Simulation summary

TiCo2Ni3Al4 (P4mm, no. 99) by hybrid DFT (HSE06) -> formation energy -0.5 eV per atom
AgCuAu2Sn2 (Cmme, no. 67) by DFT (r2SCAN) -> formation energy 0.0 eV per atom
Zr5GeN8 (I-4, no. 82) by DFT-PBEsol -> formation energy -1.3 eV per atom
BaSrMgSi2O7 (P2_1, no. 4) by SevenNet-0 (machine-learned potential) -> formation energy -3.0 eV per atom
KBaSb (P6_3/mmc, no. 194) by DFT (LDA) (remark: doubtful: it includes the strain energy of another functional's geometry) -> formation energy -0.9 eV per atom
Ca2Cu3AlGe4 (P-4m2) by DFT-PBEsol -> formation energy -0.4 eV per atom
Sc3GaAl2N6 (Cm, no. 8) by DFT (LDA) (remark: doubtful: it includes the strain energy of another functional's geometry) -> formation energy -1.7 eV per atom
Zr3S2Te2Se2 (P1, no. 1) by rev-vdW-DF2 -> formation energy -1.3 eV per atom